{"compound": "zinc-blende GeC", "space_group": "F-43m", "method": "DFT-HSE06", "computed E_gap [eV]": 2.38}
{"compound": "GeMg2O6Ti", "space_group": "C2/m, no. 12", "system": "1 + 1 superlattice", "method": "DFT-HSE06", "computed E_gap [eV]": 3.91}
{"compound": "Ge4La2PdPt", "space_group": "C2/m, no. 12", "system": "2 + 2 superlattice", "method": "DFT-r2SCAN", "volume [Å³ per atom]": 21.1}
{"compound": "LuY", "space_group": "P-3m1, no. 164", "system": "4 + 4 superlattice", "method": "DFT-PBEsol", "near-Fermi-level density of states (DOS, window half-width ≈ 0.4 eV) [states/eV per atom]": 1.560}
{"compound": "Cu2InGaO4", "space_group": "R-3m", "system": "1 + 1 superlattice", "method": "SevenNet-0 (machine-learned potential)", "C44 [GPa]": 13.57, "ν_VRH": 0.395, "longitudinal wave velocity of the polycrystalline aggregate [km/s]": 5.429, "polycrystalline shear wave velocity [km/s]": 2.263, "θD from elastic constants [K]": 325.9}
{"compound": "RuNiAu2", "space_group": "P4mm", "method": "DFT-PBEsol", "mass density [g/cm3]": 15.91, "average distance from each atom to its closest neighbor [Å]": 2.598, "a [Å]": 2.728, "lattice parameter c [Å]": 7.763, "average distance from Ru to its 12 nearest neighbors [Å]": 2.682}
{"compound": "SrMgBi", "space_group": "I4/mmm", "method": "PET-OMat-S (machine-learned potential)", "VRH shear modulus G [GPa]": 18.18, "E_VRH [GPa]": 46.02, "C11 [GPa]": 55.11, "C12 [GPa]": 34.01, "C13 [GPa]": 14.54, "C33 [GPa]": 60.02}
{"compound": "Br2Cl2MnRb2", "space_group": "Cmm2, no. 35", "system": "2 + 2 superlattice", "method": "DFT-r2SCAN", "remark": "not the ground state; doubtful", "hole effective mass mh* harmonically averaged over directions [m_0]": 0.575}
{"compound": "TiWSi2O8", "space_group": "Imm2", "system": "1 + 1 superlattice", "method": "MS1", "net spin moment [μB/atom]": 0.05}
{"compound": "ordered Mo0.5W0.5CrNi", "space_group": "Pmma, no. 51", "system": "2 + 2 superlattice", "method": "PET-OMat-S (machine-learned potential)", "formation energy from the elements [eV per atom]": 0.05}
{"compound": "AsS2Sc3", "space_group": "Immm, no. 71", "method": "DFT (LDA)", "near-Fermi-level density of states (DOS, window half-width ≈ 0.4 eV) [states/eV per atom]": 0.465}
{"compound": "Mo2B3", "space_group": "Cmcm", "method": "DFT-PBEsol", "volume [Å³ per atom]": 9.2}